Simulation summary

hybrid DFT (HSE06) gives LaFrO2 (Pna21) a low-frequency dielectric constant of 9.8.
DFT (r2SCAN) gives MoBiYO6 (Pca21) a low-frequency dielectric constant of 21.3.
DFT (r2SCAN) gives zinc tetracyanonickelate(II) (P4/nmm) a low-frequency dielectric constant of 3.8.
hybrid DFT (HSE06) gives NBT (R3) a low-frequency dielectric constant of 98.7. Measurements on Bi0.5Na0.5TiO3 (alloy, rhombohedral perovskite, R3c) find a static permittivity of 525 (ceramic, at 1 MHz).
r2SCAN+rVV10 predicts that Li6ZnO4 (P42/nmc) has a low-frequency dielectric constant of 8.2.
r2SCAN+rVV10 gives NaGeP (P63mc) a low-frequency dielectric constant of 12.7.
DFT (r2SCAN) gives Ac2TiGe2O9 (I222) a low-frequency dielectric constant of 21.6.
DFT (r2SCAN) predicts that TiKF5 (P4/m) has a low-frequency dielectric constant of 9.5.
r2SCAN+rVV10 gives potassium trifluoroberyllate (Cmc21) a low-frequency dielectric constant of 4.6.
DFT (r2SCAN) gives NbTiYO6 (P212121) a low-frequency dielectric constant of 51.2. Experiment gives NbTiYO6 (Pbcn) a static permittivity of 19 (ceramic, at 8.2 GHz).
r2SCAN+rVV10 gives PbGe2S4 (Ama2) a low-frequency dielectric constant of 25.6.
r2SCAN+rVV10 predicts that AgCNO (Cmcm) has a low-frequency dielectric constant of 8.8.
DFT (r2SCAN) gives La3BS6 (Cmc21) a low-frequency dielectric constant of 14.2.
r2SCAN+D4 gives LuSBr (Pmmn) a low-frequency dielectric constant of 9.3.
DFT (r2SCAN) gives GaLaSe2 (R-3m) a low-frequency dielectric constant of 34.7.
r2SCAN+rVV10 gives KAs4O6Cl (P6/mmm) a low-frequency dielectric constant of 11.7.
r2SCAN+rVV10 gives PtBaS2 (P4/mbm) a low-frequency dielectric constant of 14.6.
r2SCAN+rVV10 predicts that Tl2HgSnTe4 (I-42m) has a low-frequency dielectric constant of 31.7.
DFT (r2SCAN) gives VRbTeO6 (P1) a low-frequency dielectric constant of 38.8.
DFT (r2SCAN) gives OsSbAs (Pmn21) a low-frequency dielectric constant of 30.2.
r2SCAN+D4 predicts that matlockite-type bismuthyl bromide has a low-frequency dielectric constant of 47.9.
r2SCAN+D4 predicts that Ta2O3BrCl3 (Cm) has a low-frequency dielectric constant of 25.2.
hybrid DFT (HSE06) predicts that Rb2NaScB2O6 (P-3m1) has a low-frequency dielectric constant of 8.9.
r2SCAN+rVV10 predicts that sulvanite-type Cu3TaSe4 (P-43m) has a low-frequency dielectric constant of 7.1.